PBEsol on HSE06 geometries gives an O vacancy (charge +2; 0.7 Å into the amorphous SiO2 from the interface at the Ga face (0001) of GaN; nearest its centre are N at 2.3 Å, Ga at 2.3 Å and Si at 2.4 Å) in a stack of SiO2 on the polar faces of GaN (remark: atoms' shifts narrowly missed their lab check; one small model of the interface) a defect-induced N 1s BE shift in the initial-state approximation (one atom, 3.9 Å from the defect center) of 0.88 eV, a defect-induced Si 2p BE shift in the initial-state approximation (one atom, 4.0 Å from the defect center) of 1.17 eV, a defect-induced N 1s BE shift in the initial-state approximation (one atom, 4.1 Å from the defect center) of 0.73 eV, a defect-induced Si 2p BE shift in the initial-state approximation (one atom, 4.1 Å from the defect center) of 1.24 eV and a defect-induced O 1s BE shift in the initial-state approximation (one atom, 4.2 Å from the defect center) of 0.66 eV.
PBEsol on r2SCAN geometries predicts that O on N's site (in the electrode's outer plane; nearest its centre are O at 0.0 Å, Ti at 2.1 Å and Ti at 2.2 Å) in a stack of monoclinic ZrO2(010) between TiN(001) electrodes (remark: atoms' shifts narrowly missed their lab check; one small model of the interface; the stack has a lower, rebuilt form; the stack's own moments are left out) has a mean initial-state N 1s core-electron binding energy shift (ΔCEBE) induced by the defect on 3 atoms lying 3.0 Å from its centre of 0.04 eV, a mean initial-state O 1s core-electron binding energy shift (ΔCEBE) induced by the defect on 2 atoms lying 3.0 Å from its centre of 0.03 eV and a defect-induced N 1s BE shift in the initial-state approximation (one atom, 3.1 Å from the defect center) of 0.01 eV.
PBEsol on HSE06 geometries gives an N vacancy (charge +3; 5.3 Å into the amorphous Si3N4 from the interface at the N face (000-1) of GaN; nearest its centre are Si at 1.9 Å, N at 2.3 Å and N at 2.3 Å) in a stack of Si3N4 on the polar faces of GaN (remark: atoms' shifts narrowly missed their lab check; one small model of the interface; includes a wider rearrangement of the stack) a defect-induced ΔEB(N 1s) (initial state, one atom 2.8 Å from the defect center, higher of 2 distinct values there) of 0.99 eV, a defect-induced N 1s BE shift in the initial-state approximation (one atom, 2.9 Å from the defect center) of 1.12 eV, a defect-induced Si 2p BE shift in the initial-state approximation (one atom, 2.9 Å from the defect center) of 0.94 eV, a defect-induced Si 2p XPS binding energy shift in the initial-state approximation for the one atom of the lower-valued of 2 types located 3.0 Å from the center of the defect of 0.54 eV, a defect-induced ΔEB(Si 2p) (initial state, one atom 3.0 Å from the defect center, higher of 2 distinct values there) of 1.12 eV and a defect-induced N 1s BE shift in the initial-state approximation (one atom, 3.0 Å from the defect center) of 1.17 eV.
PBEsol on HSE06 geometries predicts that interstitial H (charge +1; 4.2 Å into the amorphous Si3N4 from the interface; nearest its centre are H at 0.0 Å, N at 1.0 Å and N at 2.1 Å) in a stack of Si3N4 on Si(001) (remark: atoms' shifts narrowly missed their lab check; one small model of the interface) has a defect-induced N 1s BE shift in the initial-state approximation (one atom, 1.0 Å from the defect center) of 0.21 eV, a defect-induced N 1s BE shift in the initial-state approximation (one atom, 2.1 Å from the defect center) of 0.65 eV, a defect-induced Si 2p XPS binding energy shift in the initial-state approximation for the one atom of the lower-valued of 2 types located 2.4 Å from the center of the defect of 0.22 eV, a defect-induced ΔEB(Si 2p) (initial state, one atom 2.4 Å from the defect center, higher of 2 distinct values there) of 0.35 eV, a defect-induced N 1s BE shift in the initial-state approximation (one atom, 2.5 Å from the defect center) of 0.43 eV and a change in Si 2p binding energy on introducing the defect (initial-state model, single-atom value, 3rd highest among 3 kinds of site 2.8 Å from the defect centre) of 0.34 eV.
PBEsol on HSE06 geometries gives interstitial H (charge -1; 0.3 Å into the amorphous Al2O3 from the interface at the Ga face (0001) of Al0.25Ga0.75N; nearest its centre are H at 0.0 Å, Ga at 1.7 Å and Al at 1.7 Å) in a stack of Al2O3-on-Al0.25Ga0.75N heterostructure with (0001) substrate orientation (remark: atoms' shifts narrowly missed their lab check; one small model of the interface; the glass has partly ordered) a defect-induced N 1s BE shift in the initial-state approximation (one atom, 2.4 Å from the defect center) of -0.80 eV, a defect-induced Al 2p BE shift in the initial-state approximation (one atom, 2.5 Å from the defect center) of -0.33 eV, a defect-induced N 1s BE shift in the initial-state approximation (one atom, 2.6 Å from the defect center) of -0.58 eV, a defect-induced O 1s BE shift in the initial-state approximation (one atom, 2.6 Å from the defect center) of -0.37 eV, a defect-induced N 1s BE shift in the initial-state approximation (one atom, 2.9 Å from the defect center) of -0.32 eV and a defect-induced Al 2p BE shift in the initial-state approximation (one atom, 3.3 Å from the defect center) of -0.54 eV.